Computed values

Al diffusion along the coincidence interface of Rh(111) with O-terminated α-quartz SiO2(0001) (13:4 lattice match, 13.9° rotation, strains of -1.5% and -1.5% in SiO2) was studied in RPBE (remark: the same calculation in r2SCAN missed its lab check; an idealized interface; metastable, as the host can rebuild around the defect), where its aluminum interstitial or interstitialcy migration barrier in the [-101] direction equals 1.58 eV and its aluminum interstitial or interstitialcy migration barrier in the [1-21] direction equals 1.58 eV.